Calculated properties

compound & case & functional & remark & result \\
\hline
cuprite red copper oxide & interstitial hydrogen paired with interstitial hydrogen, charge 0, C1 symmetry, local vibrational mode: the 4th highest of 6 found about its light atoms, a bend or wag of H across its bond to O & DFT (r2SCAN) & the structure may be metastable in r2SCAN; the defect has a further local mode, which wasn't calculated & mode frequency (harmonic) 925 1/cm; harmonic wavenumber after ¹⁶O → ¹⁸O isotopic substitution of one oxygen atom 0.98 Å from the defect's hydrogen 923 1/cm \\
the reaction CHCHO* → C2H2* + O* on Rh(211) & - & r2SCAN+rVV10//rev-vdW-DF2 & not checked against measurements; the slab's lower magnetic state isn't used & reaction energy at infinite separation of the adsorbed species -0.64 eV \\
dissociative electron ionisation of an isolated SiOCl(OH) molecule into SiCl(OH)⁺, atomic oxygen and 2 outgoing electrons & - & ωB97M-V//ωB97X-D3(BJ) & not checked against measurements & 0 K thermochemical threshold energy 14.86 eV \\
amorphous InGaZnO_x (In/Ga/Zn molar ratio 5/1/3) & O atom (bonded to 2 In, 1 Ga and 1 Zn at 1.87 to 2.51 Å), pristine structure from quench run 3 & DFT (r2SCAN) & such values missed their lab check; a learned potential made the glass & C_Q (e²qQ/h) of ¹⁷O -2.75 MHz; asymmetry η_Q of the quadrupole coupling tensor 0.69 \\